Calculated properties

formula  system  functional  remark  nuclear quadrupole coupling constant C_Q of ¹⁷O [MHz]
amorphous InGaZnO4 (a-InGaZnO4)  O atom (bonded to 1 In, 1 Ga and 2 Zn; 3.72 Å from the defect) at interstitial H (charge -1; as H on metal; nearest metals Ga at 1.6 Å, Ga at 2.6 Å, In at 2.7 Å, Zn at 2.9 Å and Ga at 3.0 Å)  HSE06 on r2SCAN geometries  such values missed their lab check; a learned potential made the glass; usually not the lowest form at this charge  1.42